Relaxed structures from a DFT study of the gas-phase abstraction Ir(EtCp)(CO)2 + CH3 → Ir(cyclo[C(CHCH3)CHCHCHCH])(CO)2 + CH4

They can include metastable forms and fragments. Learned potentials proposed many of the starting structures.

A free molecule (9 C, 8 H, 1 Ir and 2 O atoms, doublet), relaxed in ωB97X-D3(BJ):
20
pbc="F F F"
Ir -0.983 -0.686 -0.851
C 2.311 1.754 0.144
H 1.948 1.992 -0.875
H 1.89 2.521 0.818
H 3.404 1.872 0.142
C 1.909 0.374 0.551
H 2.657 -0.422 0.592
C 0.556 0.015 0.781
C -0.609 0.871 0.708
H -0.59 1.939 0.497
C -1.775 0.13 1.117
H -2.781 0.529 1.23
C -1.379 -1.215 1.324
H -2.026 -2.038 1.624
C 0.032 -1.305 1.05
H 0.637 -2.207 1.145
C -1.556 0.307 -2.318
O -1.906 0.945 -3.207
C -0.902 -2.21 -1.917
O -0.838 -3.165 -2.553

The reactants' complex (10 C, 12 H, 1 Ir and 2 O atoms, doublet), relaxed in ωB97X-D3(BJ):
25
pbc="F F F"
Ir -1.384 -0.311 -0.581
C 1.185 2.168 0.53
H 2.139 2.714 0.59
H 0.413 2.794 1.006
H 0.913 2.051 -0.531
C 1.297 0.802 1.206
H 1.614 0.933 2.256
H 2.081 0.204 0.717
C 0.024 0 1.201
C -0.101 -1.392 0.935
H 0.718 -2.051 0.65
C -1.476 -1.79 1.14
H -1.868 -2.8 1.03
C -2.214 -0.644 1.525
H -3.276 -0.605 1.762
C -1.305 0.472 1.498
H -1.566 1.499 1.754
C -1.27 -1.297 -2.154
O -1.174 -1.926 -3.112
C -1.982 1.151 -1.556
O -2.347 2.074 -2.136
C 2.395 -1.013 -1.916
H 3.438 -0.714 -1.787
H 1.59 -0.282 -1.81
H 2.156 -2.035 -2.219
